First-principles data

Within r2SCAN, monoclinic Ca<sub>2</sub>AgO<sub>3</sub> (space group C2/c) is found to have a crystallographic density D<sub>x</sub> of 4.85 g/cm³, a decomposition energy (negative if stable) of 29 meV per atom and an E<sub>coh</sub> of 4.79 eV per atom.
Within rev-vdW-DF2, SiAs2Se4 (space group P2/m) (no spin) is found to have a crystallographic density D<sub>x</sub> of 4.46 g/cm³ and a N(E<sub>F</sub>) of 0.349 per eV per atom.